Computed values

Zn3SSe2 (space group I-4m2) by HSE06@PBE → computed E_gap 2.54 eV
Pt2CuAl (space group P4/mmm) by DFT (LDA) → formation energy from the elements -0.72 eV atom⁻¹